{"compound": "monoclinic La2Cl5At", "space_group": "Pm", "system": "neutral V_La (next to 1 At and 8 Cl), 32-atom simulation cell", "method": "r²SCAN+rVV10", "largest atomic spin magnetic moment [μB]": 0.872}
{"compound": "RuAgCu2", "system": "(11-20) film, roughly 8 angstroms thick", "method": "HISS", "remark": "doubtful", "largest atomic spin magnetic moment [μB]": 1.653}